Crystal, Space group, System, Functional, Remark, Result
rhombohedral Ba2BiTaO6, -, uniaxial strain ε = -1.6% along [11-20], PBEsol, "doubtful: the cells may differ in a second way, such as a distortion that only some of them made, so their differences needn't come from the stated change", directional harmonic mean hole mass ⟨1/mh*⟩⁻¹ 0.418 mₑ; total energy per atom referenced to zero strain -0.812 meV per atom; axial stress under uniaxial loading (tensile positive) -0.413 GPa
AuCuF6, R-3, -, LDA, -, V/N 12.6 A^3/atom
VNi7, "Fm-3m, #225", -, vdW-DF-cx, -, total magnetic moment per atom 0.15 Bohr magnetons per atom
SrSe2, "C2/c, #15", -, r2SCAN, -, isotropic shear modulus μ (Hill approximation) 17.71 GPa; polycrystalline Young's modulus (Hill) 45.99 GPa; Poisson's ratio (Hill) 0.298; isotropic aggregate VP 3.651 km s⁻¹; isotropic aggregate VS 1.956 km s⁻¹
Sr2LuFeO6, "Fm-3m, #225", (001) in-plane biaxial strain of -2%, PBEsol, not the ground state, V/N 12.2 A^3/atom
ScMn2Ga5, "I4/mmm, #139", antiferromagnetic order between adjacent (110) planes, PBEsol, -, V/N 14.8 A^3/atom
NbMoN2, "Pmma, #51", -, r2SCAN, -, V/N 10.4 A^3/atom
Ti3In, "P4/mmm, #123", -, rev-vdW-DF2, -, electronic density of states near the Fermi level (within about 0.2 eV) 1.731 states/eV per atom